{"formula": "cuprostibite (Cu₂Sb)", "xc": "DFT-PBEsol", "magnetic moment [μB/atom]": 0.00}
{"formula": "Ba₁₆BiP₇O₂₄N₈", "sg": "Cm, no. 8", "xc": "r2SCANh", "magnetic moment [μB/atom]": 0.00}